DFT results

r2SCAN+rVV10//rev-vdW-DF2 predicts that BBr3(a) → BBr2(a) + Br(a) on the Mo(321) facet (remark: the same calculation in rev-vdW-DF2 missed its lab check; no saddle, as the path falls straight to the products; a reactant or product has no intact minimum; further bonds break past the saddle) has an energy of the proposed path's top relative to the gas-phase reactant of -3.32 eV.